Calculated properties

crystal; case; functional; remark; minimum N-Hf distance between adsorbate N and surface Hf [Å]; minimum H-Hf distance between adsorbate H and surface Hf [Å]; minimum Si-O distance between adsorbate Si and surface O [Å]; largest Δr(Si–N) upon adsorption [Å]; largest Δr(Si–H) upon adsorption [Å]; largest Δr(C–N) upon adsorption [Å]
SiH3(NiPr2) adsorbed on bare monoclinic HfO2(-111); coverage 0.76 per nm², intact; r2SCAN+rVV10; at best metastable, as a reacted form is lower in r2SCAN+rVV10; 2.49; 2.17; 1.78; 0.149; 0.105; 0.039